First-principles data

Formula & Space group & Functional & Absorption coefficient at 589 nm from direct transitions [per μm] \\
\hline
CuUCl6 & C2/m & r2SCAN+rVV10 shifted to the HSE06 gap & 9.5 \\
ordered HfI$_{1.5}$Br$_{1.5}$ & P$\bar{6}$2m, no. 189 & r2SCAN+rVV10 shifted to the HSE06 gap & 17 \\